DFT results

crystal & space group & case & theory & remark & result \\
\hline
Mg2Ga2S2Se3 & No. 164 & - & DFT (LDA) & - & hole mass (harmonic mean over directions) 0.466 m_e \\
V-Ru compound V3Ru2 & No. 123 & - & MACE-MPA-0 (machine-learned potential) & - & volume 13.6 Å³ per atom \\
PdNi7 & Fm-3m & neutral Pd-on-Ni antisite (next to 12 Ni), 32-atom cell, Ni-rich & PET-OMat-S (machine-learned potential) & - & formation energy -0.28 eV \\
Zr5RuSb3 (zirconium ruthenium antimonide) & No. 193 & germanium at the antimony position, 1 in every 12 substituted & r2SCAN+SOC & - & density of states within about 0.4 eV of the Fermi level 0.653 states/eV per atom \\
In2AuCoSb2 & R-3m & (11-20) surface, 6.7 Å film & PET-OMat-S (machine-learned potential) & - & surface energy 0.58 J/m² \\
Zn2MnPN4 & No. 42 & indium at the zinc position, 1 in every 8 substituted & r2SCANh & doubtful & net spin moment of the cell 0.000 μB; largest spin moment on one atom 4.005 μB \\
W3Mo2Ni & Amm2 & (010) surface, 9.7 Å film & hybrid DFT (HSE06) & - & work function 4.13 eV \\
NaBiF6 (sodium bismuth fluoride) & No. 148 & barium at the sodium position, 1 in every 4 substituted & DFT-PBEsol & doubtful & net spin moment of the cell 0.399 μB; largest spin moment on one atom 0.023 μB \\